interstitial Si near the interface of Si4O5N2 on Si(001), 1.6 Å into the Si from interface 1, bonded to 1 N + 1 O + 1 Si at charge +2, bonded to 2 Si at charge -1 / HSE06 (remark: one site in one model; the defect moves or rebonds away from this site; this method missed its lab check) / isotropic hyperfine coupling constant A_iso of the 29Si nucleus with the most spin density, charge state +1: -18.4 MHz
H_i in the interfacial region of Si3N4 on Si(111), within amorphous Si3N4, 3.1 Å off interface 2, attached to 2 Si in charge state q = +1, to 1 Si in charge state q = -1 / HSE06 (remark: one site in one model; the H stays a proton, with its electrons on the stack's own atoms; this method missed its lab check) / isotropic hyperfine coupling constant A_iso of the 29Si nucleus with the most spin density, charge state 0: -666.2 MHz
V_Si near the interface of HfO2/SiO2 on Si(110), 4.4 Å into the Si from interface 4, the lower (110) face of Si against SiO2, at a site bonded to 4 Si / HSE06 (remark: one site in one model; this method missed its lab check) / isotropic hyperfine coupling constant A_iso of the 29Si nucleus with the most spin density, charge state -1: -358.7 MHz
vacant O site near the boundary between non-crystalline ZrO2 and non-crystalline SiO2, mixed Si/Zr coordination (1 Si, 2 Zr), 0.6 Å inside a-ZrO2 from interface 2 / HSE06 (remark: one site in one model; this method missed its lab check) / isotropic hyperfine coupling constant A_iso of the 29Si nucleus with the most spin density, charge state +1: -576.3 MHz